r2SCAN predicts that the H-vacancy pair (H<sub>i</sub>–Va<sub>Zr</sub>) in m-zirconium dioxide (charge -3, C1 symmetry, local vibrational mode: the highest of 2, mainly a stretch of O-H) (remark: the structure may be metastable in r2SCAN; rough, as the stretch pulls hard on its neighbours) has an isotope shift of the harmonic wavenumber (D in place of the defect's H) of -908.4 cm-1, a harmonic H/D wavenumber ratio (D in place of the defect's H) of 1.372 and an isotope shift of the harmonic wavenumber (¹⁸O in place of ¹⁶O at an O 0.98 Å from the defect's H) of -11.4 cm-1.
ωB97M-V//ωB97X-D3(BJ) gives the ligand redistribution RhCl₃(g) + Al(CH₃)₃(g) → Rh(CH₃)Cl₂(g) + Al(CH₃)₂Cl(g) (remark: not checked against measurements; a ground state's spin is unsure) a reaction enthalpy at 298 K of -163.6 kJ/mol, a Gibbs energy of reaction at 100 °C and 1 bar of -169.9 kJ/mol, a Gibbs energy of reaction at 200 °C and 1 bar of -171.9 kJ/mol, a Gibbs energy of reaction at 300 °C and 1 bar of -173.8 kJ/mol and a Gibbs energy of reaction at 400 °C and 1 bar of -175.9 kJ/mol.
rev-vdW-DF2 predicts that cyclo[CH<sub>2</sub>CH<sub>2</sub>CH<sub>2</sub>CH<sub>2</sub>CH<sub>2</sub>CH<sub>2</sub>]* on N/Ti-terminated TiN(100) has a C-C bond length within the adsorbate of 1.53 Å.
HSE06-D3(BJ)//r2SCAN+rVV10 predicts that the reaction CH3(g) + H* → CH4(g) (abstraction by a radical) at a surface P atom on H-covered InP(001)-2×2 (one H on each dimer, 1.39 nm² cell) (remark: not checked against measurements) has an adsorption energy before reaction (negative if bound) of -0.17 eV, a reaction energy (from the separated reactants to the separated products) of -1.38 eV, a reaction energy (from the separated reactants to the adsorbed products, before desorption) of -1.61 eV and a desorption energy of the gaseous product of 0.23 eV.
rev-vdW-DF2//r2SCAN+rVV10 predicts that the reaction [C5H6O2]H* + RuCp2 → [C5H6O2]Ru(C5H5)* + CpH (RuCp2 = bis(cyclopentadienyl)ruthenium) at a full inhibitor layer of acetylacetone (enol) (bound by Hacac → C5H7O2* + ½ H2; 2.5 per nm²), less one molecule per cell, on clean (0001) facet of Ru (1.57 nm² periodic slab model) (remark: not checked against measurements) has a reaction energy (from the separated reactants to the separated products) of -0.01 eV.
r2SCAN predicts that the C-C pair (C<sub>Si</sub>–C<sub>N</sub>) in beta-silicon nitride (charge -3, on the N site with 3 Si at 1.73 to 1.74 Å, atom: C with 1 C at 1.37 Å and 2 Si at 1.81 to 1.82 Å, part of the defect) has a Bader charge of C (ground state) of -1.54 e.
PBE0-D4//rev-vdW-DF2 gives bulk solid Fe(C<sub>5</sub>H<sub>5</sub>)<sub>2</sub> (P21/c phase, molecular solid, 2 formula units in each primitive cell) (remark: the same calculation in rev-vdW-DF2 missed its lab check on differences between like compounds; melting and decomposition are ignored; this method overstates metal-organics' vapor pressures, on average over tenfold) a log10 of the vapor pressure in Pa (0 °C) of 1.4, a log10 of the vapor pressure in Pa (25 °C) of 2.4, a log10 of the vapor pressure in Pa (50 °C) of 3.3, a log10 of the vapor pressure in Pa (100 °C) of 4.7 and a sublimation temperature at a vapor pressure of 1 Torr of 291 K.
PBE0-D3(BJ)//ωB97X-D3(BJ) gives dissociative electron ionisation of an isolated Mo(O)H<sub>2</sub> molecule giving neutral Mo(O)H, H⁺ and 2 outgoing electrons (remark: not checked against measurements) a thermochemical threshold energy at 0 K of 16.48 eV.
r2SCAN on a learned potential's geometries gives one additional F atom incorporated in an amorphous Ta<sub>36</sub>Si<sub>14</sub>N<sub>50</sub> matrix (averaged over cells) (remark: a learned potential made the glass) a mean hop length along the easiest endless path of 1.6 Å.
LC-ωPBE-D3(BJ)/SMD//B3LYP-D4 predicts that HF + GeCl<sub>2</sub>(OH)(OGeH<sub>3</sub>) → GeH<sub>3</sub>(OH) + GeFCl<sub>2</sub>(OH) (in water) (undissociated solutes at 1 mol L⁻¹ in pure water, no explicit solvent molecules) (remark: checked against only a few measurements; the continuum hydrates HF too weakly) has a Gibbs energy of reaction at 25 °C of -8.3 kJ/mol.
scalar-relativistic ωB97M-V predicts that a free pair of neutral silicon and tantalum atoms (lowest-lying state found, measured from the free-atom dissociation limit) (remark: not checked against measurements) has an interaction energy (0.6 Å apart) of 792.5 eV, an interaction energy (0.7 Å apart) of 465.6 eV and an interaction energy (0.8 Å apart) of 290.5 eV.
transition-state theory on HSE06-D3(BJ)//r2SCAN+rVV10 predicts that the reaction N-H* + SnCl4 → N-SnCl3* + HCl on amorphous Si<sub>2</sub>N<sub>2</sub>O (1.7 NH<sub>2</sub>/nm², 3.4 OH/nm², 3.4 NH/nm²) (lateral cell area 1.18 nm², under 10 Pa of gas) (remark: r2SCAN+rVV10 missed its lab check on sticking probabilities; a higher saddle may lie on the way; an upper limit; its edge-sharing tetrahedra may be unusually reactive; one patch of a glass that a learned potential made; the slab has a lower form) has a Arrhenius activation energy of the reaction from the adsorbed state (250 °C) of 0.77 eV, a log10 of the rate constant of the reaction from the adsorbed state in s⁻¹ (250 °C) of 5.7 and a log10 of the reaction probability per collision (250 °C) of -1.1.
RPBE ΔSCF on r2SCAN+rVV10 geometries predicts that a surface Mo atom (bonded to 2 O and 10 Mo, and to O of the adsorbate; 1.1 Å below the adsorbate-free surface's top heavy atom) beside intact adsorbed acetone on Mo(110), with half a layer of O in threefold hollows (2×1) (coverage 0.89 per nm²) has a core-level Mo 3d5/2 binding energy (from the Fermi level, calibrated to one measured line) of 228.35 eV and a core-level Mo 3d5/2 binding-energy shift (relative to the substrate's own line) of 0.45 eV.
B2GP-PLYP-D3(BJ)//ωB97X-D3(BJ) predicts that the gas-phase dissociative ionization e⁻ + HfMe(NMe2)2 → Hf(NMe2)2 + CH3⁺ + 2 e⁻ (remark: not checked against measurements) has a thermochemical threshold energy at 0 K of 12.69 eV.
ωB97M-V//ωB97X-D3(BJ) gives the gas-phase dissociative ionization e⁻ + MnOCl2 → MnOCl⁺ (rearranged) + Cl + 2 e⁻ (remark: not checked against measurements; a ground state's spin is unsure) a thermochemical threshold energy at 0 K of 12.59 eV.
r2SCAN+rVV10 gives tetragonal (P42/nmc) Hf0.25Zr0.75O2 with Ge on 6.25% of the cation sites (stress-free, one quasi-random Zr23Hf7Ge2O64 cell) an effective coordination number of O of 3.0 and a mean bond length of O of 2.100 Å.
PBEsol + Boltzmann transport with a constant mean free path gives orthorhombic In<sub>2</sub>NiY (Cmcm) (r²SCAN geometry, a < c < b setting) (remark: the same calculation in r2SCAN missed its lab check) an ordinary weak-field Hall coefficient at 295 K (negative if electron-like) (field along a) of 2.76 ×10⁻¹⁰ m³/C, an ordinary weak-field Hall coefficient at 295 K (negative if electron-like) (field along b) of 5.17 ×10⁻¹⁰ m³/C, an ordinary weak-field Hall coefficient at 295 K (negative if electron-like) (field along c) of 3.09 ×10⁻¹⁰ m³/C and an ordinary weak-field Hall coefficient at 295 K (negative if electron-like) (averaged over directions) of 3.67 ×10⁻¹⁰ m³/C.
r2SCAN+rVV10//rev-vdW-DF2 gives the surface reaction WOF<sub>4</sub>(ads) + SiH<sub>3</sub>(ads) → WOF<sub>3</sub>(ads) + SiH<sub>3</sub>F(ads) on Si-terminated tetragonal WSi<sub>2</sub>(112) (remark: the same calculation in rev-vdW-DF2 missed its lab check; the path may rise further; only an estimate, as no saddle converged) an activation barrier from the separately adsorbed reactants of 0.03 eV.
r2SCAN gives O segregated to the coincidence interface between Ru(0001) and TiN(001) (most favorable segregation site, 1 solute per 1.01 nm², supercell with 16:11 surface cells, rotation angle 4.3°, in-plane strains in TiN of 3.1% and -0.2%) (remark: an idealized interface, with no sites tried inside the TiN) a shortest O-Ti distance from the solute of 1.88 Å, a shortest O-Ru distance from the solute of 2.04 Å, a shortest O-N distance from the solute of 2.59 Å, a Bader charge of the O solute of -1.07 e and a Voronoi volume of the O solute of 12.2 Å³.
binary-encounter-Bethe (BEB) theory on Hartree-Fock orbitals with an ωB97M-V threshold predicts that gaseous SiMe3(NHSiMe3) (name: hexamethyldisilazane (HMDS)) (remark: not checked against measurements) has a peak total electron-impact ionization cross section of 25.7 Å² and an electron energy at the peak of the ionization cross section of 72 eV.
HSE06 gives a Re dopant on a Si site in alpha-quartz silica (total magnetic moment 4 μB for q = -1 and 3 μB for q = -2, metastable configuration at q = -2) (remark: the spin is unsure) a transition level above valence band (-1/-2) of 7.29 eV and a transition level below conduction band (-1/-2) of 0.53 eV.
r2SCAN+rVV10 gives Zr-doped wurtzite AlN with Zr on 6.25% of cation sites and charge-compensating vacancies on 2.08% of cation sites ((0001)-oriented film at +2% biaxial strain, single Al<sub>44</sub>Zr<sub>3</sub>N<sub>48</sub> special quasirandom structure, monodomain) a clamped-ion piezoelectric constant e33 of -0.31 C/m², an internal-strain part of the piezoelectric constant e33 of 2.78 C/m² and a clamped-ion elastic constant C33 of 407 GPa.
r2SCAN on r2SCAN+rVV10 geometries predicts that 2H-WSe2 (P63/mmc) with As on 2.08% of the Se sites (6.7×10²⁰ cm⁻³) (bulk layered crystal, periodic array of neutral dopants, at the undoped r2SCAN+rVV10 lattice, no spin-orbit coupling) (remark: not checked against measurements) has an energy of the conduction valley at 0.25 of the way from K to H relative to the band edge (undoped host) of 0.255 eV, a change on doping in the energy of the conduction valley at 0.25 of the way from K to H relative to the band edge of -0.005 eV, a depth of the valence valley at K below the valence band edge (undoped host) of 0.225 eV and a change on doping in the depth of the valence valley at K below the valence band edge of -0.019 eV.
HSE06 + transition-state theory with r2SCAN prefactors predicts that H interstitial in amorphous In-Zn-O (In:Zn = 1:5) (per-site values, averaged) (remark: a learned potential made the glass; not checked against measurements; only 9 of 24 sites gave a value; a larger cell would probably lower r2SCAN's barrier at most sites) has a log10 of the lowest-barrier hop's rate per second (charge -1, from H on metal to a hydroxyl, at 100 °C) of -0.8, a log10 of the lowest-barrier hop's rate per second (charge -1, from H on metal to a hydroxyl, at 250 °C) of 3.1 and a log10 of the lowest-barrier hop's rate per second (charge -1, from H on metal to a hydroxyl, at 400 °C) of 5.4.
r2SCAN + T-matrix and Boltzmann transport gives a Na dopant on a C site in 3C-silicon carbide (F-43m) (charge state +3, off-center Na, free-carrier scattering neglected) (remark: this method missed its lab check on dopants that give free carriers; the defect's scattering is probably a little low; rough, as an atom is too loosely held to be harmonic) a lattice thermal conductivity at 300 K (1e17 defects/cm³) of 491 W/(m K), a lattice thermal conductivity at 300 K (1e18 defects/cm³) of 452 W/(m K), a lattice thermal conductivity at 300 K (1e19 defects/cm³) of 337 W/(m K) and a lattice thermal conductivity at 300 K (1e20 defects/cm³) of 131 W/(m K).
r2SCAN predicts that an O atom (bonded to 2 In, 1 Ga and 1 Zn; 2.94 Å from the defect) at an O vacancy holding two H (charge +2; as one H on metal and a hydroxyl; the missing O was bonded to 1 In and 2 Ga; nearest metals Ga at 1.9 Å, Ga at 2.1 Å, In at 2.3 Å, Zn at 2.9 Å and Zn at 3.1 Å) in amorphous InGaZnO4 (remark: such values missed their lab check; a learned potential made the glass; includes a lasting rearrangement of the glass) has a quadrupole coupling C_Q of ¹⁷O of -1.49 MHz and a field-gradient asymmetry η of 0.50.
PBEsol predicts that O at the Cu(111)/Al-terminated wurtzite AlN(0001) coincidence interface (1 solute per 0.72 nm², 13:9 surface unit cell match, twist angle 13.9°, AlN strain -2.2% and -2.2%) (remark: not checked against measurements; an idealized interface, with no sites tried inside the AlN) has a segregation energy from an interstitial site in bulk Cu (negative if bound) (most stable site) of -2.33 eV.
RPBE gives an Au(110) substrate with a pseudomorphic Rh coating (remark: the same calculation in r2SCAN+rVV10 missed its lab check on wetting; two layers have merged into one denser, buckled layer) an energy per atom to add monolayer 3 from the unstrained bulk metal of 0.19 eV.
r2SCAN predicts that a substitutional fluorine impurity (F_O) in an amorphous oxide of In and Zn in the atomic ratio 1:2 (fluoride-type F with bonds of 2.15 Å to Zn and of 2.18 and 2.21 Å to In, defect in the +1 state) (remark: a learned potential made the glass) has a highest harmonic wavenumber of the defect's atoms, with the host held of 377 cm-1 and a Bader charge of that F of -0.80 e.
HSE06 on r2SCAN geometries gives an O atom (bonded to 2 In and 1 Ga at 1.85 to 2.45 Å) in amorphous In-Ga-Zn oxide (In:Ga:Zn = 3:1:2) (defect-free, quenched sample 2) (remark: such values missed their lab check; a learned potential made the glass) a quadrupole coupling C_Q of ¹⁷O of -3.33 MHz.
r2SCAN on HSE06 geometries gives an oxygen divacancy (Va<sub>O</sub>–Va<sub>O</sub>) in monoclinic hafnia (P2<sub>1</sub>/c) (charge -3, spin 1/2, on the O site with 4 Hf at a mean 2.20 Å and the O site with 4 Hf at a mean 2.20 Å, about Ci symmetry, nucleus: Hf with 5 O at 2.09 to 2.38 Å, 3.17 Å from the atom with the most spin, mean of 2 alike) a net spin on the atom (in its Voronoi cell) of 0.119 electrons.
CCSD(T)//PBE0-D3(BJ) predicts that the gas-phase reaction ReCp(CO)2(CNMe) → ReCp(CO)(CNMe) + CO (CNMe: methyl isocyanide) (remark: not checked against measurements; a ground state's spin is unsure) has a bond dissociation enthalpy at 298 K of 282.5 kJ/mol.